PET-OMat-S (machine-learned potential) predicts that cubic Ru4 Sn4 Sr3 [I-43m] has a Hill shear modulus of 28.81 GPa, a Hill-averaged Young's modulus of 76.86 GPa, a stiffness matrix element C11 of 111.0 GPa, a stiffness matrix element C12 of 60.22 GPa, a stiffness matrix element C44 of 31.35 GPa and a νH of 0.334.
SevenNet-0 (machine-learned potential) gives orthorhombic Fe1 Ni1 Pt5 [Imm2] a Hill shear modulus of 49.00 GPa, a Hill-averaged Young's modulus of 136.8 GPa, a maximum zone-centre phonon frequency ω_max of the modelled cell of 190.3 cm-1, a FeNi6–FePt6 mixing energy (Immm endmembers as reference) of -29.87 meV per atom, a νH of 0.396 and a vL (polycrystal) of 3.973 km s⁻¹.
PET-OMat-S (machine-learned potential) predicts that orthorhombic Co2 Mg3 Y2 [Cmmm] has a Hill shear modulus of 27.57 GPa, a Hill-averaged Young's modulus of 69.50 GPa, a νH of 0.261, a vL (polycrystal) of 4.592 km s⁻¹, an isotropic aggregate VS of 2.613 km s⁻¹ and a ΘD (elastic) of 310.2 K.
PET-OMat-S (machine-learned potential) gives orthorhombic La2 N2 Ni1 [Fmmm] a Hill shear modulus of 51.41 GPa, a Hill-averaged Young's modulus of 133.2 GPa, a stiffness matrix element C11 of 179.3 GPa, a stiffness matrix element C12 of 71.71 GPa, a stiffness matrix element C13 of 59.25 GPa and a stiffness matrix element C33 of 240.9 GPa.
MACE-MPA-0 (machine-learned potential) predicts that tetragonal Co5 Ir1 Ni1 [I4mm] has a Hill shear modulus of 107.9 GPa, a Hill-averaged Young's modulus of 277.5 GPa, a stiffness matrix element C11 of 378.2 GPa, a stiffness matrix element C12 of 104.6 GPa, a stiffness matrix element C13 of 174.3 GPa and a stiffness matrix element C33 of 281.7 GPa.
PET-MAD-S 1.6+D3(BJ) (machine-learned potential) gives monoclinic Bi4 S1 Se1 Te4 [Cm] a Hill shear modulus of 16.67 GPa, a Hill-averaged Young's modulus of 42.19 GPa, a maximum zone-centre phonon frequency ω_max of the modelled cell of 216.4 cm-1, a Bi4STe5–Bi4SSe5 mixing energy (Cm endmembers as reference) of -8.010 meV per atom, a νH of 0.266 and a vL (polycrystal) of 2.640 km s⁻¹.
MACE-MPA-0 (machine-learned potential) predicts that Pd3Rh4PtAg4 [Cm] has a Hill shear modulus of 55.71 GPa, a Hill-averaged Young's modulus of 148.5 GPa, a maximum zone-centre phonon frequency ω_max of the modelled cell of 199.5 cm-1, a RhPtAg–PdRhAg mixing energy (P2/m endmembers as reference) of -3.360 meV per atom, a νH of 0.333 and a vL (polycrystal) of 4.324 km s⁻¹.
MACE-MPA-0 (machine-learned potential) predicts that Cu4SiGeS6 [P1] has a Hill shear modulus of 29.76 GPa, a Hill-averaged Young's modulus of 78.48 GPa, a maximum zone-centre phonon frequency ω_max of the modelled cell of 483.0 cm-1, a Cu2SiS3–Cu2GeS3 mixing energy (Cc endmembers as reference) of 0.053 meV per atom, a νH of 0.319 and a vL (polycrystal) of 5.186 km s⁻¹.
MACE-MPA-0 (machine-learned potential) predicts that orthorhombic Ag4 Ca1 P2 [Cmmm] has a Hill shear modulus of 24.76 GPa, a Hill-averaged Young's modulus of 66.96 GPa and a νH of 0.352.
PET-MAD-S 1.6 (machine-learned potential) gives tetragonal Ba1 La1 N5 Ti1 Zr1 [I4/mmm] a Hill shear modulus of 57.28 GPa, a Hill-averaged Young's modulus of 151.3 GPa, a maximum zone-centre phonon frequency ω_max of the modelled cell of 796.3 cm-1, a BaLaTi2N5–BaLaZr2N5 mixing energy (P4/mmm endmembers as reference) of 3.538 meV per atom, a νH of 0.321 and a vL (polycrystal) of 6.072 km s⁻¹.
SevenNet-l3i5+D3(BJ) (machine-learned potential) predicts that hexagonal Mg1 Se2 Zr1 [P6_3/mmc] has a Hill shear modulus of 43.15 GPa, a Hill-averaged Young's modulus of 111.8 GPa, a stiffness matrix element C11 of 140.2 GPa, a stiffness matrix element C12 of 65.26 GPa, a stiffness matrix element C13 of 60.13 GPa and a stiffness matrix element C33 of 171.8 GPa.
MACE-MPA-0 (machine-learned potential) gives monoclinic scandium niobate [C2/m] a Hill shear modulus of 49.51 GPa, a Hill-averaged Young's modulus of 132.7 GPa, a νH of 0.340, a vL (polycrystal) of 7.214 km s⁻¹, an isotropic aggregate VS of 3.552 km s⁻¹ and a ΘD (elastic) of 489.9 K.
MACE-MPA-0 (machine-learned potential) gives tetragonal Mo5 N6 Ti1 [I4/mmm] a Hill shear modulus of 88.81 GPa, a Hill-averaged Young's modulus of 235.9 GPa, a maximum zone-centre phonon frequency ω_max of the modelled cell of 568.6 cm-1, a MoN–TiN mixing energy (Pm-3m endmembers as reference) of -41.00 meV per atom, a νH of 0.328 and a vL (polycrystal) of 7.010 km s⁻¹.
PET-OMat-S (machine-learned potential) predicts that KRbLi2Te2 [P4mm] has a Hill shear modulus of 10.88 GPa, a Hill-averaged Young's modulus of 27.30 GPa, a RbLiTe–KLiTe mixing energy (P4/nmm endmembers as reference) of 3.024 meV per atom, a νH of 0.255, a vL (polycrystal) of 3.106 km s⁻¹ and an isotropic aggregate VS of 1.782 km s⁻¹.
PBEsol gives rhombohedral As2 P6 Sc3 Y5 [R-3m] a Hill shear modulus of 59.75 GPa, a Hill-averaged Young's modulus of 147.7 GPa, a stiffness matrix element C11 of 168.6 GPa, a stiffness matrix element C12 of 47.22 GPa, a stiffness matrix element C13 of 63.95 GPa and a stiffness matrix element C33 of 150.9 GPa.
MACE-MPA-0 (machine-learned potential) predicts that trigonal Fe1 Ir2 [P-3m1] has a Hill shear modulus of 151.2 GPa, a Hill-averaged Young's modulus of 385.3 GPa, a stiffness matrix element C11 of 549.1 GPa, a stiffness matrix element C12 of 198.6 GPa, a stiffness matrix element C13 of 146.1 GPa and a stiffness matrix element C33 of 489.6 GPa.
Stillinger-Weber (force field) predicts that orthorhombic Cd5 S3 Se1 Te1 [Imm2] has a Hill shear modulus of 32.44 GPa, a Hill-averaged Young's modulus of 81.34 GPa, a νH of 0.254, a vL (polycrystal) of 4.303 km s⁻¹, an isotropic aggregate VS of 2.472 km s⁻¹ and a ΘD (elastic) of 272.3 K.
PET-OMat-S (machine-learned potential) gives tetragonal Mo8 Ti1 [I4/mmm] a Hill shear modulus of 97.61 GPa, a Hill-averaged Young's modulus of 256.9 GPa, a stiffness matrix element C11 of 401.4 GPa, a stiffness matrix element C12 of 148.0 GPa, a stiffness matrix element C13 of 146.4 GPa and a stiffness matrix element C33 of 411.7 GPa.
PET-OMat-S (machine-learned potential) gives tetragonal Fe4 Mn1 [I4/mmm] a Hill shear modulus of 81.60 GPa, a Hill-averaged Young's modulus of 210.2 GPa, a stiffness matrix element C11 of 232.1 GPa, a stiffness matrix element C12 of 131.7 GPa, a stiffness matrix element C13 of 131.2 GPa and a stiffness matrix element C33 of 235.2 GPa.
PET-OMAD-S (machine-learned potential) predicts that tetragonal Hf1 Ir3 Sc2 [P4/mmm] has a Hill shear modulus of 57.87 GPa, a Hill-averaged Young's modulus of 156.0 GPa, a stiffness matrix element C11 of 230.2 GPa, a stiffness matrix element C12 of 116.7 GPa, a stiffness matrix element C13 of 159.9 GPa and a stiffness matrix element C33 of 207.2 GPa.
SevenNet-0 (machine-learned potential) predicts that tetragonal Nb2 Ta1 Ti1 Zn12 [I4/mmm] has a Hill shear modulus of 30.53 GPa, a Hill-averaged Young's modulus of 84.49 GPa, a maximum zone-centre phonon frequency ω_max of the modelled cell of 216.1 cm-1, a TaNbZn6–TiNbZn6 mixing energy (P4/mmm endmembers as reference) of 0.897 meV per atom, a νH of 0.384 and a vL (polycrystal) of 4.453 km s⁻¹.
PBEsol gives tetragonal Al1 Ge2 Sb1 [I-42d] a Hill shear modulus of 32.99 GPa, a Hill-averaged Young's modulus of 82.87 GPa, a stiffness matrix element C11 of 86.34 GPa, a stiffness matrix element C12 of 42.53 GPa, a stiffness matrix element C13 of 40.54 GPa and a stiffness matrix element C33 of 89.65 GPa.
PET-MAD-S 1.6 (machine-learned potential) gives orthorhombic Al2 Ba3 Sn6 Sr1 Zn8 [Fmm2] a Hill shear modulus of 26.71 GPa, a Hill-averaged Young's modulus of 67.99 GPa, a maximum zone-centre phonon frequency ω_max of the modelled cell of 201.9 cm-1, a Ba2Zn4AlSn3–Sr2Zn4AlSn3 mixing energy (P-4m2 endmembers as reference) of 2.091 meV per atom, a νH of 0.273 and a vL (polycrystal) of 3.736 km s⁻¹.
HISS predicts that orthorhombic Al2 Se2 Te1 [Immm] has a Hill shear modulus of 38.81 GPa, a Hill-averaged Young's modulus of 95.28 GPa, a νH of 0.228, a vL (polycrystal) of 4.790 km s⁻¹, an isotropic aggregate VS of 2.845 km s⁻¹ and a ΘD (elastic) of 327.4 K.